DFT results

When a Cd-on-Bi substitution in Pd9Al2Bi [#123] (1 out of 4) is calculated with PBEsol, the near-Fermi-level density of states (DOS, window half-width ≈ 0.4 eV) is 0.615 states/eV per atom.

We ran HSE06 on a slab cut parallel to the (010) plane of Ca6Pd5Ag (t_film ≈ 15 Å, surface ∥ parent {110}_cubic, outermost Ca → Sr) and found that its electron work function is 2.33 eV.